Simulation summary

When VNi2Ag (P4/mmm) (on the lattice of VPd2Ag) is calculated with HSE06, the computed band gap is 0.00 eV.
When Ba2O4PbSr (Cmmm) is calculated with HISS, the volume is 19.1 Å³ per atom.
When 2H-niobium(IV) sulfide (P6_3/mmc) (+1% axial strain in the [11-20] direction) is calculated with HSE06+D3(BJ), the density of states within about 0.2 eV of the Fermi level is 0.716 states/eV per atom, the energy relative to the unstrained cell is 1.173 meV/atom and the uniaxial stress, positive in tension is 1.850 GPa.
We ran PBEsol on CuMoNb (P4/nmm) (remark: without LO-TO splitting) and found that its highest zone-center phonon frequency is 253 cm⁻¹.
We ran r²SCAN on O8SSeW2 (Cm) and found that its density is 6.317 g/cm³, its mean distance to the nearest neighbour is 1.745 Å, its lattice constant a is 12.34 Å, its lattice constant b is 6.353 Å, its lattice constant c is 4.080 Å and its β of the conventional cell is 94.17 °.
When Ge2LaNi2 (I4/mmm) is calculated with WC, the density of states within about 0.2 eV of the Fermi level is 0.839 states/eV per atom.
When AsCa2LiO (P4/mmm) is calculated with MACE-MPA-0 (machine-learned potential), the lowest optical phonon at the zone centre (negative if imaginary) is 81.51 cm⁻¹.
We ran PET-OMat-S (machine-learned potential) on Ag2CoSe4Sn (I-4) (remark: not the ground state) and found that its shear modulus (Hill average) is 16.39 GPa, its Young's modulus (Hill average) is 44.67 GPa, its elastic constant C11 is 67.99 GPa, its elastic constant C12 is 48.39 GPa, its elastic constant C13 is 47.27 GPa and its elastic constant C33 is 66.09 GPa.